Simulation summary

the reaction AlH2(Cp)* → AlH2* + (Cp)* on Al-terminated D023-ZrAl3(110)
functional: RPBE//rev-vdW-DF2
remark: this method puts whole depositions too far uphill
ΔE$_r$ (each adsorbed species calculated separately): 0.34 eV

H/Ge(001)-(2×1), H-covered everywhere but the reaction site, reaction SnH2* → Sn* + H2(g) (elimination from an adsorbed fragment; the group's H leaves with one of its own H atoms) bridging neighbouring atoms of two dimers in one row (Ge and Ge), in-plane supercell area 2.56 nm²
functional: HSE06-D3(BJ)//r2SCAN+rVV10 with a ωB97M-V cluster correction
remark: not checked against measurements
ΔE to the non-interacting products (reaction energy): 0.15 eV
ΔE$_r$ to the adsorbed product state, prior to desorption: 0.41 eV

Si0.5Ge0.5(100)-(2×1), with one H on each dimer atom, etch step F2(g) → 2 F (together on its neighbour Si), with the surface's Si-Si and Si-Ge parted, and Si-Ge formed (the first reaction of F2 near the Si-Si back bond of (*Ge)(*GeH)(*Si)SiH), near the site: one Si that starts bonded to Si at 2.36, Si at 2.36, Si at 2.39 and Ge at 2.41 Å, 1.22 nm² cell
functional: rev-vdW-DF2//r2SCAN+rVV10
remark: not checked against measurements; one random arrangement of the alloy
product energy minus the sum of the isolated reactant energies: -5.70 eV

amorphous SiO2 with 4.1 OH per nm², reaction O-H* + O-Ti(OEt)3* → (O)2Ti(OEt)2* + EtOH (later ligand exchange; following O-H* + Ti(OEt)4 → O-Ti(OEt)3* + EtOH; the grafted Ti is bonded to one O of the surface), 1.45 nm² cell
functional: rev-vdW-DF2//r2SCAN+rVV10
remark: not checked against measurements; may be largely strain; one patch of a glass that a learned potential made
energy of reaction including desorption of the gaseous product: 1.12 eV
surface reaction energy before desorption of the gaseous product: 0.18 eV
E$_{des}$ of the gas-phase product: 0.94 eV

RuCl* -> Ru* + Cl* on RuAl(110) terminated by both Al and Ru
functional: r2SCAN+rVV10//rev-vdW-DF2
remark: this method puts whole depositions too far uphill; the slab's lower magnetic state isn't used
ΔE$_r$ (each adsorbed species calculated separately): 0.22 eV

reaction Ru(dmbd)(CO)3* → Ru(dmbd)(CO)2* + CO* on Ru(10-15), dmbd: 2,3-dimethylbutadiene
functional: optB88-vdW//rev-vdW-DF2
remark: this method puts whole depositions too far uphill; a bond is so stretched that an adsorbate may be little more than its pieces
ΔE$_r$ (each adsorbed species calculated separately): -1.04 eV

Si(100)-p(2×2), bare, with buckled dimers, reaction AlMe2* → AlMe* + Me* (further dissociation; following AlMe3 → AlMe2* + Me*; the grafted Al is bonded to two Si of the surface), A$_{cell}$ = 1.18 nm²
functional: HSE06-D3(BJ)//r2SCAN+rVV10
remark: not checked against measurements
energy of reaction: -0.80 eV
reaction energy (to the product, at the best site found): -1.26 eV

Hf$_2$Si$_2$O$_5$N$_2$ with an amorphous structure, reaction Hf-O + H2 → Hf-H + H-O of one molecule with one Hf-O bond, attack on Hf (linked to 4 O, 2 N) with O leaving (linked to 1 Si, 2 Hf, at 97° and 100° to the breaking bond), for one representative linkage of 2.11 Å
functional: rev-vdW-DF2 on r2SCAN+rVV10 geometries
remark: the same calculation in r2SCAN+rVV10 missed its lab check on reaction energies; a learned potential made the glass; other bonds change too; the search is unsure in glasses with a metal; the search may have missed a lower form
energy change on reaction, starting from the free gas and the gas-free glass (negative when favoured): 2.23 eV